Simulation summary

With r2SCAN+rVV10, we obtain for the (110) surface plane of monoclinic Sr19Al9N9 (C2/m) a surface energy σ of 0.66 J/m2.
Calculations on Mg on Si's site in 24R-SiC (R3m) with the study of a defect in HSE06 (with r2SCAN's lattice and size correction) yield an E_C − E_D (HSE06) of 2.40 eV, a HSE06 defect acceptor level above the VBM of 0.80 eV and an ionisation energy of the defect's deepest level with respect to the nearer band edge (HSE06) of 1.26 eV.
With DFT (r2SCAN), we obtain for tetragonal CaYMg6 (P4/mmm) a crystal density of 2.28 g/cm3, an energy relative to the most stable decomposition products of 21 meV atom⁻¹, a cohesive energy (E_coh) of 2.14 eV atom⁻¹ and an electronic DOS g(E_F) of 0.39 per eV per atom.
With r2SCAN+rVV10, we obtain for the (10-2) surface plane of monoclinic NaSbP2S6 (P2_1) a surface energy σ of 0.28 J/m2.
Calculations on monoclinic ZnBeGe2N4 (Pc) with hybrid DFT (HSE06) yield a theoretical lowest direct bandgap of 3.99 eV and a theoretical band-gap energy (incl. SOC) of 3.99 eV.
With DFT (r2SCAN), we obtain for TaIr3Al2 (P4/mmm) a crystal density of 15.86 g/cm3, an energy relative to the most stable decomposition products of -3 meV atom⁻¹, a cohesive energy (E_coh) of 7.03 eV atom⁻¹ and an electronic DOS g(E_F) of 0.26 per eV per atom.
Calculations on Ta3O2 (Aem2) with hybrid DFT (HSE06) yield a theoretical E_gap of 0.00 eV.
With DFT (r2SCAN), we obtain for orthorhombic SrPtZn (Cmcm) a bulk modulus B_0 of 76 GPa.
Calculations on the (010) surface plane of monoclinic copper niobate with DFT (r2SCAN) yield a surface energy σ of 0.87 J/m2.
Calculations on TiSi2O6 (C2/c) with hybrid DFT (HSE06) yield a theoretical lowest direct bandgap of 5.26 eV.
With r2SCAN+rVV10, we obtain for tetragonal barium bromochloride (P4/nmm) a crystal density of 4.43 g/cm3, an energy relative to the most stable decomposition products of 40 meV atom⁻¹ and a cohesive energy (E_coh) of 4.46 eV atom⁻¹. Experimentally, BaBrCl (Pnma) has a density of 4.5 g/cm³ (Eu-doped).
Calculations on monoclinic Au2InGa (P2_1/m) with r2SCAN+rVV10 yield a volume of 19.1 Å³ per atom.
With DFT (r2SCAN), we obtain for Hf2Ti2N3 (C2/m) a formation energy of -1.75 eV atom⁻¹.
Calculations on tetragonal BaSrO2 (P4/mmm) with DFT (r2SCAN) yield a formation energy of -2.81 eV atom⁻¹.
Calculations on rhombohedral indium gallium zinc oxide (R3m) with r2SCAN+rVV10 yield a crystal density of 6.45 g/cm3, an energy relative to the most stable decomposition products of 24 meV atom⁻¹ and a cohesive energy (E_coh) of 4.61 eV atom⁻¹. Measurements on ZnInGaO4 (R-3m) find a density of 6.1 g/cm³ (single crystal, epitaxial film, X-ray reflectivity).
Calculations on CdFeCl4 (P-42c) with r2SCAN+U+rVV10 yield a formation energy of -1.18 eV atom⁻¹.